Within DFT-PBEsol, Na7As3H2 (space group No. 139) is found to have an atomic volume of 22 Å3/atom.
Within DFT-r2SCAN, Cs2PbGeCl6 (space group No. 146) is found to have an atomic volume of 33 Å3/atom.
Mg2P2Se6 (space group No. 162) (temperature: 300, carriers: holes, doping: 19) was studied in r2SCAN's bands with HSE06's correction to the gap (with spin-orbit coupling), where its calculated E_gap with SO coupling equals 2.78 eV.
Within DFT-r2SCAN, KAu5Cd4 (space group No. 123) is found to have a net spin moment of 0.0 μB/atom.
Within G0W0@r2SCAN, CsNaZrO3 (space group No. 107) is found to have a smallest vertical quasi-particle gap at the G₀W₀ level with an r²SCAN reference of 6.46 eV and an Eg,dir − Eg (G0W0 on r2SCAN) of 0.61 eV.
Within DFT-HSE06, ilmenite-type AgSbO3 is found to have a formation energy of -1.0 eV per atom.
Within r2SCAN with independent particles and HSE06's gap, K2SrZn2O4 (space group C2/m) is found to have an electronic contribution to the relative permittivity at the independent-particle level of 3.08, a reciprocal dispersive power of 25.2, a polarization anisotropy of the absorption onset of 0.36 eV and a linear absorption coefficient at a wavelength of 589 nm of 0.00 per μm.
MnVN2 (space group No. 123) was studied in DFT-r2SCAN, where its net spin moment equals 0.0 μB/atom.